polar orthorhombic Pca2₁ HfO₂ with an O vacancy at the 180° domain wall on (010), with the tetragonal pattern reversed and the polar layers in register, which is locally Pbca, charge +2, defect at (0.25, 0.75, 0.25) of the non-polar parent's cell, 3-fold O site, one defect per 106 Å² of wall | HSE06 on r2SCAN+rVV10 geometries (remark: not checked against measurements; uncorrected for its images' field, which can attract the wall) | binding energy to the wall (positive if they attract): -0.003 eV | size of its energy difference between the two domains: 0.002 eV
corundum (aluminum(III) oxide), Ge–O defect pair (Ge_Al–Oᵢ), charge -3 | r²SCAN (remark: such values missed their lab check) | initial-state O 1s binding-energy shift from the perfect crystal (one atom 3.4 Å from the defect's centre): -1.82 eV | initial-state O 1s binding-energy shift from the perfect crystal (one atom 3.5 Å from the defect's centre): -1.57 eV | initial-state O 1s binding-energy shift from the perfect crystal (one atom 3.8 Å from the defect's centre): -1.39 eV | initial-state O 1s binding-energy shift from the perfect crystal (one atom 3.9 Å from the defect's centre): -1.65 eV | initial-state O 1s binding-energy shift from the perfect crystal (mean over 2 atoms 4.6 Å from the defect's centre): -1.78 eV
O segregated at the fcc Ir Σ5 (310)[001] symmetric tilt GB, interstitial, 1.07 solute atoms per nm² | r2SCAN + Landauer transport (remark: this method missed its lab check on pure metals' clean boundaries; may not be converged) | specific resistance added to the clean boundary's: -0.049 fΩ m² | specific resistance: 0.740 fΩ m² | mean electron reflection probability: 60.2 % | Landauer conductance per area: 0.8137 ×10¹⁵ S/m²
Rh(211): Rh(CH₃C(O)CHC(CH₂)O)(CO)₂* -> Rh(CO)₂* + CH₃C(O)CHC(CH₂)O* | optB88-vdW//rev-vdW-DF2 (remark: this method puts whole depositions too far uphill) | reaction energy (each species adsorbed separately): -0.20 eV
Y₂O₃ glass, reaction Y-O + H2O → Y-OH + H-O of one molecule with one Y-O bond, at one 3.91 Å bond picked for a low transition state, with the attacked Y bonded to 5 O, and the leaving O to 3 Y at angles of 81°, 89° and 136° to the bond | PBE0-D3(BJ) on r2SCAN+rVV10 geometries (remark: a learned potential made the glass) | calculated gap of the cell at Γ (before the molecule comes): 5.98 eV
La atom dissolved interstitially in amorphous Al₂SiO₅, charge +3, Fermi level at mid-gap, mean over cells' lowest sites | PBEsol on r2SCAN geometries (remark: not checked against measurements; a learned potential made the glass) | solution energy (against bulk La): -3.86 eV | solution energy (against a free La atom): -8.60 eV
reaction ScCl* → Sc* + Cl* on Al/Sc-terminated Al3Sc(111) precovered with 12.1 N per nm², 1.16 nm² cell | harmonic transition-state theory on r2SCAN+rVV10//rev-vdW-DF2 (remark: the same calculation in rev-vdW-DF2 missed its lab check on clean surfaces' barriers; the surface itself rearranges; the layer rearranges into a higher form than its reference, and a lower one may exist; the layer rearranges into a lower form than its reference; the layer has a lower arrangement that the search missed; the barrier may be too high, as the path starts above the reactants' lowest state; may include a further rebuilding of the surface) | log10 of the backward rate constant in s⁻¹ (300 °C, per site at unit coverages): 5.8
reaction Ni(CH2CHCH2)(Cp)* + H* → Ni(Cp)* + CH3CHCH2* on Si-terminated NiSi2(111) | RPBE//rev-vdW-DF2 (remark: only an estimate, as no saddle converged) | activation barrier from the separately adsorbed reactants: 1.34 eV